According to PBEsol ΔSCF on r²SCAN+rVV10 geometries, a surface Al atom (bonded to 4 O; 2.4 Å below the adsorbate-free surface's top heavy atom) beside intact adsorbed AlCl3 on bare amorphous Al2O3 substrate (areal coverage of 0.90 per square nanometer) (remark: its lab check passed, but had no case like this; one small patch, and a learned potential made the glass; partly dissociated, with a bond stretched by over 18%; a bond of the surface opens) has an Al 2p3/2 BE shift from the substrate signal of 0.56 eV.
At the HSE06 ΔSCF on r²SCAN+rVV10 geometries level, an Al atom (in C3H7AlO; bonded to O, and to 3 O of the surface) of the adsorbed product of the step O-H* + O-AlMe(OiPr)* → (O)2Al(OiPr)* + CH4 (earlier: AlMe2(OiPr) monomer binds at O-H and loses Me as CH4) on amorphous Ta2O5 with 4.7 OH per nm² (coverage 0.79 per nm²) (remark: not checked against measurements; one small patch, and a learned potential made the glass; the surface is metastable, as it has a lower form; the product may have lower forms) shows an Al 2p3/2 binding energy shift vs. gaseous dimethylaluminum isopropoxide (reference Al bonded to O and 2 C) of -0.01 eV.
According to HSE06 ΔSCF on r²SCAN+rVV10 geometries, a surface Al atom (bonded to F and 3 N; 1.7 Å below the adsorbate-free surface's top heavy atom) beside intact adsorbed HNMe2 on AlN(0001), with three F for every four top Al atoms (coverage 1.00 per nm²) (remark: its lab check passed, but had no case like this; the slab has an unscreened polarization field; the slab's own field lowers the top's lines by roughly 0.55 eV against the substrate's; a bond of the surface opens) has an Al 2p3/2 BE shift from the substrate signal of -0.27 eV.
At the r²SCAN ΔSCF on r²SCAN+rVV10 geometries level, an Al atom (in C2H6Al; bonded to 2 C, and to 2 O and 2 Mg of the surface) of the adsorbed product of the step AlMe3 → AlMe2* + Me* on clean MgO(100) slab (areal coverage of 0.71 per square nanometer) (remark: not checked against measurements; the product may have lower forms) shows a binding-energy shift ΔE_B of the Al 2p3/2 level relative to Al with 3 C neighbors in gaseous Me3Al of -1.94 eV, a ΔBE_initial(Al 2p3/2) vs. Al bonded to 3 C in gas-phase AlMe3 of -0.70 eV and a ΔBE_FS of Al 2p3/2 relative to Al bonded to 3 C in gaseous TMA of -1.24 eV.